DFT results

1. monoclinic hafnium oxide, Ni incorporated on the Hf sublattice (Ni_Hf), charge -2, spin 1, about C1 symmetry, nucleus: Hf with 7 O at 1.97 to 2.28 Å, 3.78 Å from the atom with the most spin: hybrid DFT (HSE06) (remark: hardly checked against measurements for such a metal; the isotropic part lacks core polarization) ¹⁷⁷Hf isotropic hyperfine parameter a_iso 6.18 MHz, ¹⁷⁷Hf anisotropic hyperfine parameter b (A∥ = a + 2b) 0.34 MHz